MgHg5S3Se3 in P3m1, trigonal was studied in WC, where its E_f equals -0.36 eV/atom. Within rev-vdW-DF2, Y2ZnGa in Amm2 (remark: doubtful: it includes the strain energy of another functional's geometry) is found to have an E_f of -0.50 eV/atom. Within WC, the Ag-Cu-In compound AgCuIn4 in P4/mmm, tetragonal (remark: doubtful: it includes the strain energy of another functional's geometry) is found to have an E_f of -0.04 eV/atom. Within DFT (PBEsol), the Ba-Sc-Al compound BaSc3Al8 in P3m1, trigonal is found to have an E_f of -0.34 eV/atom. Within DFT (LDA), RbLi2SeCl in I4mm is found to have an E_f of -1.56 eV/atom. Within MACE-MPA-0 (machine-learned potential), Cd4SSeTe2 in P3m1, trigonal is found to have an E_f of -0.53 eV/atom. Within DFT (LDA), CuSiSbS in R3m, rhombohedral is found to have an E_f of -0.20 eV/atom. Within AM05, BaPd3Ga2 in P6/mmm is found to have an E_f of -0.77 eV/atom.